solution-phase reaction Si(NH2)(NHSiH3)3 + H2SO4 → NH3 + Si(NHSiH3)3(OS(O)2(OH)) with water as the solvent, in pure water, 1 M undissociated molecules, continuum solvation only | r2SCAN-D4/SMD//B3LYP-D4 (remark: checked against only a few measurements) | Gibbs free energy change for the reaction at 25 °C: -78.1 kJ/mol
aqueous-phase reaction between H2O2 and Hf(OH)3(NHHf(OH)3) producing Hf(OH)3(OOH) and Hf(OH)3(NH2), in pure water, 1 M undissociated molecules, continuum solvation only | ωB97M-V/C-PCM//B3LYP-D4 (remark: checked against only a few measurements) | Gibbs free energy change for the reaction at 25 °C: -43.7 kJ/mol
aqueous-phase reaction between H2O2 and Hf(OH)3(OHf(OH)3) producing Hf(OH)3(OOH) and Hf(OH)4, in pure water, 1 M undissociated molecules, continuum solvation only | ωB97M-V/C-PCM//B3LYP-D4 (remark: checked against only a few measurements) | Gibbs free energy change for the reaction at 25 °C: -2.2 kJ/mol
H2O2 + Si2H6 → H2O + SiH3(OSiH3) (in water), in pure water, 1 M undissociated molecules, continuum solvation only | ωB97M-V/C-PCM//B3LYP-D4 (remark: checked against only a few measurements) | Gibbs free energy change for the reaction at 25 °C: -504.9 kJ/mol
HF + SiF(OSiH3)3 → SiF2(OSiH3)2 + SiH3(OH) (in water), in pure water, 1 M undissociated molecules, continuum solvation only | PBE0-D3(BJ)/SMD//B3LYP-D4 (remark: checked against only a few measurements; the continuum hydrates HF too weakly) | Gibbs free energy change for the reaction at 25 °C: -21.8 kJ/mol
H2O + GeF2(GeH3)2 → GeH4 + GeF2(OH)(GeH3) (in water), in pure water, 1 M undissociated molecules, continuum solvation only | ωB97M-V/SMD//B3LYP-D4 (remark: checked against only a few measurements) | Gibbs free energy change for the reaction at 25 °C: -24.4 kJ/mol | ΔE_rxn (electronic): -4.3 kJ/mol
the aqueous reaction CH3C(O)OOH + Si(GeH3)(OSiH3)3 → CH3COOH + Si(OGeH3)(OSiH3)3, undissociated molecules at 1 mol/L in pure water, no explicit solvent | ωB97M-V/C-PCM//B3LYP-D4 (remark: checked against only a few measurements) | Gibbs free energy change for the reaction at 25 °C: -471.9 kJ/mol
aqueous reaction H2O + H14OSi9 (SMILES O[Si]12[SiH2][SiH]3[SiH2][SiH]([SiH2][SiH]1[SiH2]3)[SiH2]2) → H16O2Si9 (SMILES O[Si]1(O)[SiH2][SiH]2[SiH2][SiH2][SiH2][SiH]([SiH2]2)[SiH2]1), in pure water, 1 M undissociated molecules, continuum solvation only | ωB97M-V/SMD//B3LYP-D4 (remark: checked against only a few measurements) | Gibbs free energy change for the reaction at 25 °C: -75.3 kJ/mol | ΔE_rxn (electronic): -95.9 kJ/mol
reaction HF + Si(OSiH3)3(OP(O)(OH)2) → SiF(OSiH3)2(OP(O)(OH)2) + SiH3(OH) in water, in pure water, 1 M undissociated molecules, continuum solvation only | PBE0-D3(BJ)/SMD//B3LYP-D4 (remark: checked against only a few measurements; the continuum hydrates HF too weakly) | Gibbs free energy change for the reaction at 25 °C: -21.7 kJ/mol
aqueous-phase reaction between HF and Ti(OH)3(OSi(OH)3) producing Si(OH)4 and TiF(OH)3, in pure water, 1 M undissociated molecules, continuum solvation only | r2SCAN-D4/SMD//B3LYP-D4 (remark: checked against only a few measurements; the continuum hydrates HF too weakly) | Gibbs free energy change for the reaction at 25 °C: -47.1 kJ/mol
aqueous reaction H2O + H14OSi9 (SMILES O[Si]12[SiH2][SiH]3[SiH2][SiH]([SiH2][SiH]1[SiH2]3)[SiH2]2) → H16O2Si9 (SMILES O[Si]1(O)[SiH2][SiH]2[SiH2][SiH]([SiH3])[SiH2][SiH]1[SiH2]2), in pure water, 1 M undissociated molecules, continuum solvation only | r2SCAN-D4/SMD//B3LYP-D4 (remark: checked against only a few measurements) | Gibbs free energy change for the reaction at 25 °C: -69.8 kJ/mol
aqueous-phase reaction between HF and Ti(OH)3(OHf(OH)3) producing HfF(OH)3 and Ti(OH)4, in pure water, 1 M undissociated molecules, continuum solvation only | ωB97M-V/SMD//B3LYP-D4 (remark: checked against only a few measurements; the continuum hydrates HF too weakly) | Gibbs free energy change for the reaction at 25 °C: -40.9 kJ/mol | ΔE_rxn (electronic): -20.8 kJ/mol
HF + Si(OSiH3)4 → SiF(OSiH3)3 + SiH3(OH) (in water), in pure water, 1 M undissociated molecules, continuum solvation only | ωB97M-V/SMD//B3LYP-D4 (remark: checked against only a few measurements; the continuum hydrates HF too weakly) | Gibbs free energy change for the reaction at 25 °C: -24.6 kJ/mol | ΔE_rxn (electronic): -20.7 kJ/mol
the aqueous reaction NH3 + SiF(OH)3 → HF + Si(OH)3(NH2), undissociated molecules at 1 mol/L in pure water, no explicit solvent | LC-ωPBE-D3(BJ)/SMD//B3LYP-D4 (remark: checked against only a few measurements; the continuum hydrates HF too weakly) | Gibbs free energy change for the reaction at 25 °C: 74.2 kJ/mol
H2O + Si(SiH3)(OSiH3)3 → Si(OH)(OSiH3)3 + SiH4 (in water), in pure water, 1 M undissociated molecules, continuum solvation only | ωB97M-V/C-PCM//B3LYP-D4 (remark: checked against only a few measurements) | Gibbs free energy change for the reaction at 25 °C: -129.7 kJ/mol
aqueous-phase reaction between HCl and Si(OH)3(N(SiH3)2) producing SiCl(OH)3 and SiH3(NHSiH3), in pure water, 1 M undissociated molecules, continuum solvation only | ωB97M-V/C-PCM//B3LYP-D4 (remark: checked against only a few measurements) | Gibbs free energy change for the reaction at 25 °C: -26.8 kJ/mol
H2O2 + SiH(GeH3)2(SiH3) → H2O + SiH(GeH3)(SiH3)(OGeH3) (in water), in pure water, 1 M undissociated molecules, continuum solvation only | r2SCAN-D4/SMD//B3LYP-D4 (remark: checked against only a few measurements) | Gibbs free energy change for the reaction at 25 °C: -395.7 kJ/mol
aqueous reaction H3FO6Si4 (SMILES F[Si]12O[SiH]3O[SiH](O[SiH](O3)O1)O2) + H3PO4 → H6FO10PSi4 (SMILES O=P(O)(O)O[Si]1(F)O[SiH]2O[SiH](O)O[SiH](O2)O1), in pure water, 1 M undissociated molecules, continuum solvation only | LC-ωPBE-D3(BJ)/SMD//B3LYP-D4 (remark: checked against only a few measurements) | Gibbs free energy change for the reaction at 25 °C: -53.8 kJ/mol
H2O + Te(GeH3)(GeH2OH) → TeH(GeH3) + GeH2(OH)2 (in water), in pure water, 1 M undissociated molecules, continuum solvation only | ωB97M-V/C-PCM//B3LYP-D4 (remark: checked against only a few measurements) | Gibbs free energy change for the reaction at 25 °C: 15.9 kJ/mol
aqueous-phase reaction between HF and Zr(OH)3(NHZr(OH)3) producing Zr(OH)3(NH2) and ZrF(OH)3, in pure water, 1 M undissociated molecules, continuum solvation only | LC-ωPBE-D3(BJ)/SMD//B3LYP-D4 (remark: checked against only a few measurements; the continuum hydrates HF too weakly) | Gibbs free energy change for the reaction at 25 °C: -132.1 kJ/mol
reaction H2SO4 + Mo(O)2(OH)(OMo(O)2(OH)) → S(O)2(OH)(OMo(O)2(OH)) + Mo(O)2(OH)2 in water, in pure water, 1 M undissociated molecules, continuum solvation only | DLPNO-CCSD(T)/CBS//B3LYP-D4 plus ωB97M-V/SMD solvation (remark: checked against only a few measurements) | Gibbs free energy change for the reaction at 25 °C: 22.5 kJ/mol
HF + GeH2F(GeH3) → GeHF2(GeH3) + H2 (in water), in pure water, 1 M undissociated molecules, continuum solvation only | ωB97M-V/SMD//B3LYP-D4 (remark: checked against only a few measurements; the continuum hydrates HF too weakly) | Gibbs free energy change for the reaction at 25 °C: -44.1 kJ/mol | ΔE_rxn (electronic): -41.9 kJ/mol
formation of Al(OH)2(ONH2)(H2O) and Al(OH)2(NH2)(H2O) from NH2OH and Al(OH)2(NHAl(OH)2(H2O))(H2O) in aqueous solution, in pure water, 1 M undissociated molecules, continuum solvation only | r2SCAN-D4/SMD//B3LYP-D4 (remark: checked against only a few measurements) | Gibbs free energy change for the reaction at 25 °C: -58.4 kJ/mol
the aqueous reaction NH3 + Ga(OH)2(NHGa(OH)2(H2O))(H2O) → Ga(OH)2(NH2)(H2O) + Ga(OH)2(NH2)(H2O), undissociated molecules at 1 mol/L in pure water, no explicit solvent | ωB97M-V/C-PCM//B3LYP-D4 (remark: checked against only a few measurements) | Gibbs free energy change for the reaction at 25 °C: -42.9 kJ/mol